We ran PBEsol+DMFT on Mn3V2Si [R-3m] and found that its largest long-lived d-shell local moment in the paramagnetic state is 1.071 μ_B, its maximum instantaneous local moment of a d shell is 2.258 μ_B and its m*/m_band is 2.159. We ran PBEsol+DMFT on V2B [I4/mcm] and found that its largest long-lived d-shell local moment in the paramagnetic state is 0.114 μ_B, its maximum instantaneous local moment of a d shell is 1.810 μ_B and its m*/m_band is 1.216. We ran PBEsol+DMFT on RuNbK2O6 [P4/mmm] and found that its largest long-lived d-shell local moment in the paramagnetic state is 2.000 μ_B and its maximum instantaneous local moment of a d shell is 2.418 μ_B. We ran PBEsol+DMFT on Mn8Co [I4/mmm] (remark: not the ground state) and found that its largest long-lived d-shell local moment in the paramagnetic state is 0.648 μ_B, its maximum instantaneous local moment of a d shell is 2.123 μ_B and its m*/m_band is 1.764. We ran PBEsol+DMFT on PdGeS4 [P-1] and found that its largest long-lived d-shell local moment in the paramagnetic state is 0.000 μ_B and its maximum instantaneous local moment of a d shell is 0.996 μ_B. We ran PBEsol+DMFT on PtRu [P4/mmm] (on the lattice of CoPt) and found that its largest long-lived d-shell local moment in the paramagnetic state is 0.175 μ_B, its maximum instantaneous local moment of a d shell is 1.575 μ_B and its m*/m_band is 1.154. We ran PBEsol+DMFT on RhNaTe2 [P-3m1] and found that its largest long-lived d-shell local moment in the paramagnetic state is 0.010 μ_B and its maximum instantaneous local moment of a d shell is 1.131 μ_B. We ran PBEsol+DMFT on Au5Ti [P-62m] (on the lattice of ScAu5) and found that its largest long-lived d-shell local moment in the paramagnetic state is 0.394 μ_B, its maximum instantaneous local moment of a d shell is 1.694 μ_B and its m*/m_band is 1.227. We ran PBEsol+DMFT on GaAl2MoSc2 [C2/m] and found that its largest long-lived d-shell local moment in the paramagnetic state is 0.182 μ_B, its maximum instantaneous local moment of a d shell is 1.791 μ_B and its m*/m_band is 1.052. When Ru4FeMnTi2 [I4/mmm] is calculated with PBEsol+DMFT, the largest long-lived d-shell local moment in the paramagnetic state is 3.268 μ_B and the maximum instantaneous local moment of a d shell is 3.510 μ_B. When CrInO2 [R-3m] (+1.5% biaxial strain in the (11-20) plane) is calculated with PBEsol+DMFT, the largest long-lived d-shell local moment in the paramagnetic state is 2.930 μ_B and the maximum instantaneous local moment of a d shell is 3.073 μ_B. We ran PBEsol+DMFT on Hf2Ti2CN [Cmmm] and found that its largest long-lived d-shell local moment in the paramagnetic state is 0.085 μ_B, its maximum instantaneous local moment of a d shell is 1.563 μ_B and its m*/m_band is 1.123.